formula & space group & system & functional & V/N [Å3/atom] \\
\hline
Sc3CoGa3Ge2 & P-62m & - & DFT-r2SCAN & 17 \\
rhenium hexachloride & P-31m & +1% (0001) biaxial strain & r²SCAN+rVV10 & 24 \\
WMoGeSi3 & P4mm & +2.25% (001) biaxial strain & optB88-vdW & 15 \\
9R perovskite barium metasilicate & - & - & DFT-r2SCAN & 12 \\
Ti2Ag & I4/mmm & -2.25% strain applied along the [001] axis & EAM (force field) & 18 \\
Y2CuAgSe4 & Pm & - & DFT-PBEsol & 24 \\
ZrSiSe4 & I41/amd & - & DFT-PBEsol & 24 \\
RePd5 & Cmmm & -2.4% (001) biaxial strain & r²SCAN+SOC & 14 \\
LuTi3C3 & Cc & - & DFT-PBEsol & 12 \\
BaMoPO6 & P312 & - & DFT-PBEsol & 14 \\
RuCu2O5 & I4mm & -2.4% (001) biaxial strain & r²SCAN+D3(BJ) & 16 \\
Mg3Hg4Se2Te5 & R3m & - & DFT-PBEsol & 32 \\